Simulation summary

crystal	space group	case	functional	remark	result
Ir(111) with one fcc-bound O atom per four top-layer Ir atoms (2×2 periodicity)	-	O atom (bonded to C, and to Ir of the surface) of intact adsorbed acetone, adsorbate coverage of 0.98 per nm²	RPBE ΔSCF on r²SCAN+rVV10 geometries	not checked against measurements	core-level O 1s binding-energy shift (relative to O bonded to C in gaseous acetone, after adding the adsorbate-free surface's work function) -0.41 eV
isolated neutral Na–Zn atom pair	-	lowest-energy electronic solution found, vs. two non-interacting atoms	scalar-relativistic LDA	not checked against measurements	interaction energy ΔE_int at 0.45 Å 888.0 eV; interaction energy ΔE_int at 0.5 Å 651.8 eV; interaction energy ΔE_int at 0.6 Å 374.1 eV; interaction energy ΔE_int at 0.7 Å 229.2 eV; interaction energy ΔE_int at 0.8 Å 141.0 eV; interaction energy ΔE_int at 0.9 Å 85.37 eV
Sc-site vacancy at the Al₂Sc(111) surface (C15, Al-terminated)	-	most stable termination, unreconstructed	r2SCAN meta-GGA	not checked against measurements	E_f^eff at 300 °C (relative to stoichiometric bulk) 2.57 eV
diamond-cubic Ge	-	monovacancy, at the measured lattice, charge -4, atom: Ge with 4 Ge at 2.50 to 3.09 Å, 2.0 Å from the defect	HSE06 ΔSCF on r²SCAN geometries	such values missed their lab check; one k-point can split like atoms by about 0.3 eV	Ge 2p core-electron binding energy shift (ΔCEBE) relative to the pristine lattice -1.38 eV
HfZrO₄	No. 7	tungsten atom occupying a hafnium lattice site neighboring a fluorine atom occupying an oxygen lattice site, ordered alloy, ground-state structure in each charge state	DD-r²SCAN	not checked against measurements	(1+/0) level relative to the valence band maximum 4.84 eV; pressure coefficient of the (+1/0) charge transition level with respect to the valence band edge 34 meV/GPa; pressure coefficient of E_C − ε(+1/0) -21 meV/GPa
step Ru(C₂H₅)Cl₃* + H* → RuCl₃* + C₂H₆* on RuAl(100) with Al termination	-	-	r²SCAN+rVV10//rev-vdW-DF2	this method puts whole depositions too far uphill; a bond is so stretched that an adsorbate may be little more than its pieces	reaction energy with each species adsorbed separately 0.48 eV
reaction Ta((CH3)3CN)(N(CH3)2)3(g) + 2 SiH3N(CH3)2(g) → TaSi2(s) + CH3C(CH2)CH3(g) + 4 CH3NCH2(g) + 2 HCN(g) + 15/2 H2(g)	-	-	RPBE//rev-vdW-DF2	this method missed its lab check, putting depositions too far uphill	electronic energy of reaction 7.82 eV; reaction free energy at 200 °C with each gas at 1 bar -1.18 eV; reaction free energy at 300 °C with each gas at 1 bar -2.73 eV; reaction free energy at 400 °C with each gas at 1 bar -4.29 eV
H interstitial at Si₃N₄/polar Al₀.₂₅Ga₀.₇₅N interfaces	-	inside the a-Si₃N₄ film, 5.4 Å from its boundary with nitrogen-face Al₀.₂₅Ga₀.₇₅N(000-1) (interface no. 2), bonding partners 1 N at net charge +1, 1 Si at net charge -1	TASK	one site in one model; shallow levels aren't counted	stable charge state at the VBM of Al₀.₂₅Ga₀.₇₅N 1 e; thermodynamically stable charge state at E_F = E_CBM in Al₀.₂₅Ga₀.₇₅N -1 e
dissociation of adsorbed CH₂OH into HCHO* and H* on Si-terminated Mo₃Si(110)	-	-	harmonic transition-state theory on r²SCAN+rVV10//rev-vdW-DF2	the same calculation in rev-vdW-DF2 missed its lab check on barriers	decadic logarithm of the forward rate coefficient in s⁻¹ at 200 °C 5.2; decadic logarithm of the forward rate coefficient in s⁻¹ at 300 °C 6.6; decadic logarithm of the forward rate coefficient in s⁻¹ at 400 °C 7.5; log10 of the reverse rate constant in s⁻¹ at 300 °C, per site at unit coverages 7.2
monoclinic HfO₂	No. 14	interstitial hydrogen atom neighboring a silicon atom occupying a hafnium lattice site, charge +1, atom: O with 1 H at 0.99 Å, 3 Hf at 2.18 to 2.31 Å and 1 O at 2.69 Å, 1.0 Å from the defect	r²SCAN ΔSCF	such values missed their lab check	O 1s core-level shift relative to the same site in the perfect crystal 1.52 eV; O 1s XPS chemical shift vs. the mean of all oxygen sites in the defect-free crystal 1.76 eV; initial-state contribution to the O 1s core-level shift relative to the same site in the perfect crystal 0.91 eV; final-state term of the O 1s CLS (referenced to the equivalent site in the defect-free bulk) 0.61 eV
TeEt2 adsorbed on bare Cu(111)	-	coverage 1.14 per nm², intact	r²SCAN+rVV10	this method missed its lab check	adsorption energy (negative if bound) -1.56 eV
clean Si0.25Ge0.75(001)-2×1	-	band of the Si-H stretch of SiH3 bonded to Si (one mode per cell) at the reacting site after the step SiH4(g) → SiH3* + H* (at the two atoms of one dimer (bare Si and bare Si)), 2.5 nm² supercell	r²SCAN+rVV10	the product may have lower forms	average bond length for the stretching mode 1.486 Å; bond-projected interatomic force constant in Cartesian coordinates 16.5 eV/Å²